DFT results

ZrGa2Al6 (space group C2/m) was studied in r²SCAN, where its lightness (L*) equals 88, its redness (a*) equals 0.00, its b* coordinate in CIELAB colour space equals -1 and its chroma C* equals 1.

Within r2SCAN+rVV10 shifted to the HSE06 gap, C2H8Cl3CuN (space group No. 15) is found to have a refractive index n (λ → ∞) of 1.71, an ε_inf of 2.93, a n(589 nm) of 1.76, a long-wavelength Δn of 0.157, a birefringence at a wavelength of 589 nm of 0.195 and an Abbe value of 16.

HfVAt6 (space group No. 162) was studied in r2SCAN+rVV10, where its magnitude of e²qQ/h at the V site equals 0.402 MHz, its highest-frequency V NQR line equals 0.086 MHz, its zz component of the At electric-field-gradient tensor in its principal axis system equals -60.0 ×10²¹ V/m² and its (Vxx − Vyy)/Vzz at the At site equals 0.61.

FrCm(SeO4)2 (space group No. 147) was studied in r²SCAN, where its effective mass of conduction electrons within the a–b plane equals 0.62 m_e and its electron mass parallel to the c-axis equals 0.64 m_e.